Computed values

With r²SCAN on r²SCAN+rVV10 geometries, we obtain for a surface Zr atom (bonded to H and 6 O; 1.3 Å below the adsorbate-free surface's top heavy atom) beside reacted SiHMe3 (split into C3H9Si (on O) and H (on Zr)) on bare monoclinic-phase ZrO₂ (-111) substrate (0.75 nm⁻² coverage) (remark: other products may be lower) a Bader charge of Zr (ground state) of 2.56 e and a Bader charge of Zr (with the core hole, counting its charge) of 2.56 e.